At the r²SCAN-D4//rev-vdW-DF2 level, gaseous GaC7H16N in the saturated vapor over solid Ga2(C5H10N)2(Me)4 (C5H10N has SMILES [NH-]C1CCCC1) (molecular crystal, space group P21, hypothetical packing copied from the Al analogue) (remark: the same calculation in rev-vdW-DF2 missed its lab check on differences between like compounds; melting and decomposition are ignored; this method overstates metal-organics' vapor pressures, on average over tenfold) shows an equilibrium mole fraction at the temperature corresponding to a vapor pressure of 1 mmHg of 5.2e-07.
According to r²SCAN on r²SCAN+rVV10 geometries, a surface O atom (bonded to H and Si, and to In of the adsorbate; donating an H bond to O; 0.1 Å below the adsorbate-free surface's top heavy atom) beside intact adsorbed InCl3 on (2×1)-reconstructed Si(100) surface with one Si–OH and one Si–H per dimer, all Si–OH on the same side of the row (surface coverage 0.85 nm⁻²) (remark: the surface is metastable, as it has a lower form) has an O Bader charge (ground state) of -1.47 e and a Bader charge on core-ionised O, counting the hole's positive charge of -0.92 e.
According to r2SCAN meta-GGA, Cl on O's site in amorphous InGaZnO4 (cooled at 270 K/ps) (charge +1, as a chloride ion, with Cl bonded to Zn at 2.41 Å, In at 2.50 Å, Zn at 2.60 Å) (remark: a learned potential made the glass) has an ω$_{max}$ of the defect (harmonic, host fixed) of 279 cm⁻¹ and a Bader charge of that Cl of -0.61 e.
According to r²SCAN ΔSCF on r²SCAN+rVV10 geometries, a surface Hf atom (bonded to 4 O and 2 F, and to F of the adsorbate; 1.0 Å below the adsorbate-free surface's top heavy atom) beside intact adsorbed BF3 on fluorinated monoclinic HfO2(001), with 7.6 bridging F per nm² (coverage 0.95 per nm²) (remark: its lab check passed, but had no case like this; one of several forms of this termination; the surface is metastable, as it has a lower form; less sure for a transition metal in a compound) has a Hf 4f7/2 relative binding energy (substrate line set to zero) of 0.30 eV, a Hf 4f7/2 initial-state shift vs. the substrate line of -0.06 eV and a ΔBE_final(Hf 4f7/2) vs. substrate peak of 0.36 eV.
At the optB88-vdW//rev-vdW-DF2 level, MoOCl(ads) → MoCl(ads) + O(ads) on tetragonal MoSi$_2$(110) (Mo/Si termination) (remark: this method puts whole depositions too far uphill) shows a reaction energy for separately adsorbed reactants and products of 0.71 eV.
At the DFT (PBEsol) level, the band of the C-C stretch of CH bonded to two C and Rh (mixed with the bend of CH bonded to two C and Rh; skeletal bend at CH bonded to two C and Rh; the 3rd highest in wavenumber of 3 such; one mode per cell) at the reacting site after the step RuCp2 → Ru(C5H5)* + C5H5* on bare Rh(111) (1.0 nm² cell) (remark: the product may have lower forms) shows an average interatomic distance in the bonds that stretch of 1.475 Å.
At the ωB97M-V/SMD//B3LYP-D4 level, the aqueous cleavage of the Ge-O bond of Ge(OGeH3)(OH)2-OGeH3 (a cluster model of GeO2) by HF with H3O⁺ (3 further explicit waters, etchant at 1 mol/L, its parts already together, associative path) (remark: this method missed its lab check) shows an electronic complexation energy (reactant complex minus separated reactants) of -61.5 kJ mol⁻¹, an electronic energy of TS1 (Ge–F bond formation and H transfer) relative to the separated reactants of -40.6 kJ mol⁻¹, an electronic energy of adduct IM1 with respect to the separated reactants of -81.1 kJ mol⁻¹, an electronic energy of the second reaction intermediate (adduct) measured from the reactants at infinite separation of -83.7 kJ mol⁻¹, an electronic energy change from the isolated reactants to transition state 2 (Ge-O bond dissociation) of -61.9 kJ mol⁻¹ and an E$_{el}$(product complex) − E$_{el}$(separated reactants) of -62.1 kJ mol⁻¹.
According to DFT (PBEsol), the band of the antisymmetric Hf-Cl stretch of Cl bonded to Hf (2 modes per cell) at the reacting site after the step O-H* + HfCl4 → O-HfCl3* + HCl on β-Si3N4(0001) with 6.0 OH and 6.0 NH per nm² (1.5 nm² cell) (remark: not checked against measurements; the product may have lower forms; less sure, as it couples to atoms that were held) has an infrared band strength per cell for out-of-plane polarisation of 15 km/mol.
According to DFT (PBEsol), F at the Ir(111)/TaN(0001) coincidence interface with N-terminated WC-type TaN (solute coverage 1 atom per 1.02 nm², 16:13 coincidence cell, 13.9° rotation, TaN strained 2.7% and 2.7%) (remark: the same calculation in r2SCAN missed its lab check; an idealized interface, with no sites tried inside the TaN; the fracture surfaces are metastable) has a change in Griffith work of interfacial separation per solute atom (Rice-Wang, negative if embrittling), solute on the iridium fracture surface of -1.29 eV.
At the rev-vdW-DF2 level, an ordered monolayer of the phosphonic acid C10H6F17O3P (R-PO(OH)2 → RPO3* + H2, R = 1H,1H,2H,2H-perfluorodecyl) on clean Co(0001) (coverage 3.17 molecules nm⁻², 1 per surface cell) (remark: this kind of calculation missed its lab check; such changes were mostly too negative) shows a change in work function after coating (Δφ) of -0.07 eV.
According to r²SCAN+rVV10, the band of the O-H stretch of weakly hydrogen-bonded OH bonded to Si (the lower in wavenumber of 2 such; 2 modes per cell) at the reacting site before the step O-H* + SiMe3(OEt) → O-SiMe2(OEt)* + CH4 on α-cristobalite SiO2(101) with 4.9 single silanols per nm² (1.6 nm² cell) (remark: such values missed their lab check in r2SCAN+rVV10; rough for a hydrogen-bonded group) has a Morse estimate of the anharmonic vibrational wave number of 3499 cm⁻¹.
At the DFT (PBEsol) level, Ca/Ta-codoped Hf$_{0.5}$Zr$_{0.5}$O$_2$ in the antipolar Pbca phase, 3.12 cation% Ca and 6.25 cation% Ta (cell and ions relaxed to zero stress, single Zr$_{15}$Hf$_{14}$Ta$_2$CaO$_{64}$ SQS cell) (remark: not checked against measurements) shows a total energy difference with respect to the polar Pca2_1 polymorph of -14.6 meV per formula unit.
According to PBEsol ΔSCF on r²SCAN+rVV10 geometries, a C atom (in C11H10Co2O5; bonded to O and Co, and to 3 Mo of the surface; one of 4 alike) of the adsorbed product of the step CCTBA → CO* + C11H10Co2O5* (CCTBA dissociates at its Co-C bond) on clean Mo(110) (surface coverage 0.89 nm⁻²) (remark: its lab check passed, but had no case like this; the product may have lower forms) has a C 1s core-level binding energy (CLBE, Fermi-level reference, aligned to one measured peak) of 284.92 eV.
According to r²SCAN+rVV10, polar o-ZrO$_2$ with 12.5% of the cations replaced by Al and 3.12% of the O sites left vacant as compensation ((001) thin film, in-plane biaxial strain -2%, one Zr$_{28}$Al$_4$O$_{62}$ quasirandom supercell, homogeneous ferroelectric switching with the path passing through the tetragonal polymorph) (remark: not checked against measurements; the polar phase is strongly distorted; the reversed state isn't stable) has a barrier to reach the tetragonal phase of 9.9 meV per formula unit.
At the transition-state theory with Eckart tunneling on ωB97M-V//ωB97X-D3(BJ) level, the ligand-exchange pathway from Al(CH$_3$)$_2$Cl + SiH$_2$I$_2$ to Al(CH$_3$)$_2$I + SiH$_2$ClI in the gas phase (remark: not checked against measurements) shows a log₁₀ reaction probability per collision (100 °C, high-pressure limit) of -12.5, a log₁₀ reaction probability per collision (200 °C, high-pressure limit) of -11.1, a log₁₀ reaction probability per collision (300 °C, high-pressure limit) of -10.1 and a log₁₀ reaction probability per collision (400 °C, high-pressure limit) of -9.5.
At the PBEsol on HSE06 geometries level, an N vacancy (charge +1; 3.3 Å into the GaN from the interface at the N face (000-1) of GaN; nearest its centre are Ga at 1.9 Å, Ga at 1.9 Å and Ga at 2.0 Å) in a stack of polar-oriented GaN with Si$_3$N$_4$ overlayers (remark: atoms' shifts narrowly missed their lab check; one small model of the interface) shows an initial-state ΔBE(N 1s) due to the defect (single atom, lower ΔBE of 2 site types 3.2 Å from defect center) of 0.28 eV, a defect-induced initial-state N 1s binding-energy shift averaged over 2 atoms 3.2 Å from the defect center (higher-valued of 2 site types at that distance) of 0.45 eV, a defect-induced N 1s XPS binding energy shift in the initial-state approximation, averaged over the 2 atoms forming the lower-valued of 2 sets located 3.3 Å from the center of the defect of 0.32 eV, a defect-induced initial-state N 1s binding-energy shift for one atom 3.3 Å from the defect center (higher-valued of 2 site types at that distance) of 0.56 eV, an initial-state Ga 2p BE with the defect minus that without it, for one atom 3.4 Å from the defect center of 0.24 eV and an initial-state N 1s BE with the defect minus that without it, for one atom 3.5 Å from the defect center of 0.59 eV.